Dy2 Fe1 Ru3 Si4 (space group C222, no. 21); MACE-MPA-0 (machine-learned potential) (remark: without LO-TO splitting); highest Γ-point phonon frequency: 373 cm-1
ordered InSe0.5S0.5 (space group R3m, no. 160); r2SCAN+D3(BJ) (remark: without LO-TO splitting); highest Γ-point phonon frequency: 270 cm-1
Ru1 Si2 Ta2 (space group P4/mbm, no. 127); PET-OMat-S (machine-learned potential) (remark: without LO-TO splitting); highest Γ-point phonon frequency: 460 cm-1
Sc4AuNi2Zn (space group R-3m); SevenNet-0 (machine-learned potential) (remark: without LO-TO splitting); highest Γ-point phonon frequency: 192 cm-1
Ag2 Li1 Se2 Tl1 (space group P-3m1, no. 164); PBEsol (remark: without LO-TO splitting); highest Γ-point phonon frequency: 211 cm-1
CoFeBi2O8 (space group Cmmm); SevenNet-l3i5 (machine-learned potential) (remark: without LO-TO splitting); highest Γ-point phonon frequency: 609 cm-1
C24H14N2O2Se2 (space group P21/c); rVV10 (remark: without LO-TO splitting); highest Γ-point phonon frequency: 3374 cm-1
Cd1 Ce1 Zn1 (space group P-62m, no. 189); MACE-MPA-0 (machine-learned potential) (remark: without LO-TO splitting); highest Γ-point phonon frequency: 143 cm-1
In4CuO7 (space group C2/m); MACE-MPA-0 (machine-learned potential) (remark: without LO-TO splitting); highest Γ-point phonon frequency: 664 cm-1
thorium disulphide (ThS2) (space group P4/nmm, no. 129); PBEsol (remark: without LO-TO splitting); highest Γ-point phonon frequency: 339 cm-1
Co1 Pd4 Pt3 (space group C2/m, no. 12); SevenNet-l3i5 (machine-learned potential) (remark: without LO-TO splitting); highest Γ-point phonon frequency: 214 cm-1
Sr2CoH5 (space group I4mm); LDA (remark: without LO-TO splitting); highest Γ-point phonon frequency: 1750 cm-1
Ca2 Hf1 Se4 (space group I4/mmm, no. 139); PET-MAD-S 1.6 (machine-learned potential) (remark: without LO-TO splitting); highest Γ-point phonon frequency: 253 cm-1
Al1 Ir1 Lu1 (space group P-62m, no. 189); PET-OMAD-S (machine-learned potential) (remark: without LO-TO splitting); highest Γ-point phonon frequency: 341 cm-1
Co3 Mn2 Ni5 (space group P4/mmm, no. 123); MACE-MPA-0 (machine-learned potential) (remark: without LO-TO splitting); highest Γ-point phonon frequency: 245 cm-1
In5 Sc3 (space group Cmmm, no. 65); PBEsol (remark: without LO-TO splitting); highest Γ-point phonon frequency: 230 cm-1
Pd8Cd (space group I4/mmm); MACE-MPA-0 (machine-learned potential) (remark: without LO-TO splitting); highest Γ-point phonon frequency: 174 cm-1
C8H6BrN3O2 (space group P-1, no. 2), at a pressure of 1 GPa; rVV10 (remark: without LO-TO splitting); highest Γ-point phonon frequency: 3109 cm-1
ZrCdMg2 (space group P4/mmm); BEEF-vdW (remark: without LO-TO splitting); highest Γ-point phonon frequency: 265 cm-1
HfZr3S6Se2 (space group R-3m); PBEsol (remark: without LO-TO splitting); highest Γ-point phonon frequency: 322 cm-1
Cr3 Nb2 (space group I4/mmm, no. 139); SevenNet-0 (machine-learned potential) (remark: without LO-TO splitting); highest Γ-point phonon frequency: 222 cm-1
Fe3 Ta2 Zr1 (space group P4/mmm, no. 123); HSE06 (remark: doubtful; without LO-TO splitting); highest Γ-point phonon frequency: 230 cm-1
Cd1 Ge1 K2 (space group Cmcm, no. 63); PBEsol (remark: without LO-TO splitting); highest Γ-point phonon frequency: 221 cm-1
La9 Mn2 Sn3 (space group P-3m1, no. 164); PET-OMat-S (machine-learned potential) (remark: without LO-TO splitting); highest Γ-point phonon frequency: 170 cm-1